Calculated properties

Calculations on CaO2 (space group C2/c) with r2SCAN yield an average Ca-site bond length (8 nearest neighbors) of 2.396 Å.